DFT results

r2SCAN gives Eu2Ta2O7Cl2 [C2/m] a density-of-states mass of conduction electrons of 12 m0, a N<sub>C</sub> (300 K) of 1e+21 cm⁻³, a ΔE to next CB (same spin) of 0.01 eV, an energy offset to the CBM of the other spin channel of 3.05 eV, a hole effective mass m<sub>h</sub>* of 4.2 m0 and an effective hole mass for density of states calculations of 5.6 m0. r2SCAN+U+rVV10 predicts that MoF<sub>5</sub> [C2/c] has a density-of-states mass of conduction electrons of 11 m0, a N<sub>C</sub> (300 K) of 8.7e+20 cm⁻³, a ΔE to next CB (same spin) of 0.35 eV, an energy offset to the CBM of the other spin channel of 0.54 eV, a hole effective mass m<sub>h</sub>* of 13 m0 and an effective hole mass for density of states calculations of 13 m0. r2SCAN+rVV10 predicts that C8H2Br4S2 [C2/c] has a density-of-states mass of conduction electrons of 4.8 m0, a N<sub>C</sub> (300 K) of 2.6e+20 cm⁻³, an energy distance from the lowest conduction band to the next of 0.15 eV, a hole effective mass m<sub>h</sub>* of 7.7 m0, an effective hole mass for density of states calculations of 8.6 m0 and an effective valence band density of states (300 K) of 6.3e+20 cm⁻³. r2SCAN+rVV10 predicts that Na2BaCeSe4 [P2/m] has a density-of-states mass of conduction electrons of 23 m0, a N<sub>C</sub> (300 K) of 2.8e+21 cm⁻³, an energy distance from the lowest conduction band to the next of 0.00 eV, a hole effective mass m<sub>h</sub>* of 1.3 m0, an effective hole mass for density of states calculations of 3.1 m0 and an effective valence band density of states (300 K) of 1.4e+20 cm⁻³. r2SCAN+rVV10 predicts that Ca<sub>4</sub>AsSe<sub>2</sub>I [P2/m] has a density-of-states mass of conduction electrons of 0.54 m0, a N<sub>C</sub> (300 K) of 9.9e+18 cm⁻³, an energy distance from the lowest conduction band to the next of 1.49 eV, a hole effective mass m<sub>h</sub>* of 0.58 m0, an effective hole mass for density of states calculations of 0.87 m0 and an effective valence band density of states (300 K) of 2e+19 cm⁻³. r2SCAN+rVV10 gives CaK<sub>2</sub>Cl<sub>6</sub> [C2/m] a density-of-states mass of conduction electrons of 25 m0, a N<sub>C</sub> (300 K) of 3.1e+21 cm⁻³, an energy distance from the lowest conduction band to the next of 2.64 eV, a hole effective mass m<sub>h</sub>* of 6.9 m0, an effective hole mass for density of states calculations of 9.9 m0 and an effective valence band density of states (300 K) of 7.8e+20 cm⁻³. r2SCAN+rVV10 predicts that V<sub>2</sub>Te<sub>9</sub> [C2/c] has a density-of-states mass of conduction electrons of 1.4 m0, a N<sub>C</sub> (300 K) of 4.3e+19 cm⁻³, a ΔE to next CB (same spin) of 0.00 eV, a hole effective mass m<sub>h</sub>* of 6.1 m0, an effective hole mass for density of states calculations of 7.4 m0 and an effective valence band density of states (300 K) of 5e+20 cm⁻³. r2SCAN+rVV10 gives K<sub>3</sub>BSe<sub>3</sub> [C2/c] a density-of-states mass of conduction electrons of 2.9 m0, a N<sub>C</sub> (300 K) of 1.3e+20 cm⁻³, an energy distance from the lowest conduction band to the next of 0.01 eV, a hole effective mass m<sub>h</sub>* of 2.4 m0, an effective hole mass for density of states calculations of 4.2 m0 and an effective valence band density of states (300 K) of 2.2e+20 cm⁻³. r2SCAN predicts that In<sub>2</sub>BeS<sub>4</sub> [I-42m] has a density-of-states mass of conduction electrons of 0.23 m0, a N<sub>C</sub> (300 K) of 2.8e+18 cm⁻³, an energy distance from the lowest conduction band to the next of 1.65 eV, a hole effective mass m<sub>h</sub>* of 2.0 m0, an effective hole mass for density of states calculations of 5.5 m0 and an effective valence band density of states (300 K) of 3.2e+20 cm⁻³. r2SCAN+rVV10 predicts that Ga2ZrBr6 [P21/c] has a density-of-states mass of conduction electrons of 2.4 m0, a N<sub>C</sub> (300 K) of 9.4e+19 cm⁻³, an energy distance from the lowest conduction band to the next of 0.04 eV, a hole effective mass m<sub>h</sub>* of 1.8 m0, an effective hole mass for density of states calculations of 2.5 m0 and an effective valence band density of states (300 K) of 1e+20 cm⁻³. r2SCAN predicts that Na2MgGeSe4 [I-42m] has a density-of-states mass of conduction electrons of 0.48 m0, a N<sub>C</sub> (300 K) of 8.4e+18 cm⁻³, an energy distance from the lowest conduction band to the next of 2.03 eV, a hole effective mass m<sub>h</sub>* of 0.93 m0, an effective hole mass for density of states calculations of 1.2 m0 and an effective valence band density of states (300 K) of 3.3e+19 cm⁻³. r2SCAN+U predicts that FeInNpO6 [P42nm] has a density-of-states mass of conduction electrons of 1.6 m0, a N<sub>C</sub> (300 K) of 5e+19 cm⁻³, a ΔE to next CB (same spin) of 0.07 eV, an energy offset to the CBM of the other spin channel of 0.24 eV, a hole effective mass m<sub>h</sub>* of 30 m0 and an effective hole mass for density of states calculations of 21 m0. r2SCAN+rVV10 predicts that ordered RbZnAs<sub>0.5</sub>P<sub>0.5</sub> [P-6m2] has a density-of-states mass of conduction electrons of 0.15 m0, a N<sub>C</sub> (300 K) of 1.4e+18 cm⁻³, an energy distance from the lowest conduction band to the next of 0.72 eV, a hole effective mass m<sub>h</sub>* of 0.44 m0, an effective hole mass for density of states calculations of 1.5 m0 and an effective valence band density of states (300 K) of 4.8e+19 cm⁻³. r2SCAN+rVV10 gives HoSm<sub>2</sub>Rb<sub>3</sub>Te<sub>6</sub> [C2/m] a density-of-states mass of conduction electrons of 1.3 m0, a N<sub>C</sub> (300 K) of 3.8e+19 cm⁻³, an energy distance from the lowest conduction band to the next of 0.22 eV, a hole effective mass m<sub>h</sub>* of 0.53 m0, an effective hole mass for density of states calculations of 1.0 m0 and an effective valence band density of states (300 K) of 2.7e+19 cm⁻³. r2SCAN+rVV10 predicts that SrBrCl [P2<sub>1</sub>/m] has a density-of-states mass of conduction electrons of 0.37 m0, a N<sub>C</sub> (300 K) of 5.7e+18 cm⁻³, an energy distance from the lowest conduction band to the next of 0.25 eV, a hole effective mass m<sub>h</sub>* of 2.0 m0, an effective hole mass for density of states calculations of 4.6 m0 and an effective valence band density of states (300 K) of 2.5e+20 cm⁻³. r2SCAN predicts that Na<sub>2</sub>KCl<sub>3</sub> [P-3m1] has a density-of-states mass of conduction electrons of 0.43 m0, a N<sub>C</sub> (300 K) of 7e+18 cm⁻³, an energy distance from the lowest conduction band to the next of 1.49 eV, a hole effective mass m<sub>h</sub>* of 4.4 m0, an effective hole mass for density of states calculations of 5.1 m0 and an effective valence band density of states (300 K) of 2.9e+20 cm⁻³. r2SCAN gives Zn<sub>2</sub>CaSrAs<sub>3</sub> [C2/m] a density-of-states mass of conduction electrons of 0.63 m0, a N<sub>C</sub> (300 K) of 1.2e+19 cm⁻³, an energy distance from the lowest conduction band to the next of 0.11 eV, a hole effective mass m<sub>h</sub>* of 0.43 m0, an effective hole mass for density of states calculations of 1.1 m0 and an effective valence band density of states (300 K) of 2.8e+19 cm⁻³. r2SCAN+U predicts that Ce<sub>2</sub>LaO<sub>4</sub>Br [P2/m] has a density-of-states mass of conduction electrons of 0.40 m0, a N<sub>C</sub> (300 K) of 6.4e+18 cm⁻³, a ΔE to next CB (same spin) of 0.65 eV, an energy offset to the CBM of the other spin channel of 0.19 eV, a hole effective mass m<sub>h</sub>* of 21 m0 and an effective hole mass for density of states calculations of 11 m0. r2SCAN+rVV10 predicts that C<sub>12</sub>H<sub>12</sub>CdI<sub>2</sub>N<sub>2</sub> [C2/c] has a density-of-states mass of conduction electrons of 6.4 m0, a N<sub>C</sub> (300 K) of 4.1e+20 cm⁻³, an energy distance from the lowest conduction band to the next of 0.30 eV, a hole effective mass m<sub>h</sub>* of 8.4 m0, an effective hole mass for density of states calculations of 11 m0 and an effective valence band density of states (300 K) of 9.5e+20 cm⁻³. r2SCAN+U predicts that Ni<sub>3</sub>CuO<sub>4</sub> [Cmmm] has a density-of-states mass of conduction electrons of 8.2 m0, a N<sub>C</sub> (300 K) of 5.9e+20 cm⁻³, a ΔE to next CB (same spin) of 1.60 eV, a hole effective mass m<sub>h</sub>* of 1.1 m0, an effective hole mass for density of states calculations of 1.5 m0 and an effective valence band density of states (300 K) of 4.4e+19 cm⁻³. r2SCAN gives NpAlF<sub>6</sub> [Fm-3m] a density-of-states mass of conduction electrons of 18 m0, a N<sub>C</sub> (300 K) of 1.9e+21 cm⁻³, a ΔE to next CB (same spin) of 0.00 eV, an energy offset to the CBM of the other spin channel of 0.71 eV, an effective hole mass for density of states calculations of 22 m0 and an effective valence band density of states (300 K) of 2.7e+21 cm⁻³. r2SCAN+rVV10 predicts that GdNdCs<sub>2</sub>S<sub>4</sub> [P-3m1] has a density-of-states mass of conduction electrons of 1.2 m0, a N<sub>C</sub> (300 K) of 3.5e+19 cm⁻³, a ΔE to next CB (same spin) of 0.01 eV, a hole effective mass m<sub>h</sub>* of 1.7 m0, an effective hole mass for density of states calculations of 4.0 m0 and an effective valence band density of states (300 K) of 2e+20 cm⁻³. r2SCAN+rVV10 gives HfPb<sub>2</sub>S<sub>4</sub> [Pbam] a density-of-states mass of conduction electrons of 1.6 m0, a N<sub>C</sub> (300 K) of 5.1e+19 cm⁻³, an energy distance from the lowest conduction band to the next of 0.00 eV, a hole effective mass m<sub>h</sub>* of 0.34 m0, an effective hole mass for density of states calculations of 0.36 m0 and an effective valence band density of states (300 K) of 5.4e+18 cm⁻³. r2SCAN predicts that Hf<sub>3</sub>CdRb<sub>2</sub>O<sub>8</sub> [R3m] has a density-of-states mass of conduction electrons of 0.47 m0, a N<sub>C</sub> (300 K) of 8.2e+18 cm⁻³, an energy distance from the lowest conduction band to the next of 0.73 eV, a hole effective mass m<sub>h</sub>* of 1.8 m0, an effective hole mass for density of states calculations of 4.4 m0 and an effective valence band density of states (300 K) of 2.3e+20 cm⁻³.